DFT results

indium-vacancy–hydrogen complex near the interface of an amorphous Al2O3 film on amorphous In3GaZn2O8, 2.3 Å into the amorphous In3GaZn2O8 from interface 1
functional: r2SCAN
remark: one site in one model; not checked against measurements
E_bind (> 0 if bound) relative to interstitial H 5.3 Å into amorphous In3GaZn2O8, E_F at mid-gap (a-In3GaZn2O8): 0.45 eV